| formula | system | method | remark | E$_{B}$(Rh 3d5/2) (E$_{F}$ = 0, calibrated to one experimental line) [eV] | E$_{B}$(Rh 3d5/2) − E$_{B}$(substrate Rh 3d5/2) [eV] |
|---|---|---|---|---|---|
| pristine rhodium (111) substrate | surface Rh atom (bonded to H and 9 Rh, and to C of the adsorbate; 0.1 Å above the adsorbate-free surface's top heavy atom; one of 2 alike) beside the adsorbed product of the step Me* → CH2* + H* (earlier: Me is adsorbed alone), surface coverage 1.01 nm⁻² | RPBE ΔSCF on r2SCAN+rVV10 geometries | the product may have lower forms | 307.12 | -0.10 |